Calculated properties

GGA-PBE gives TaVC2 in P-6m2 a calculated band gap Eg of 0.00 eV.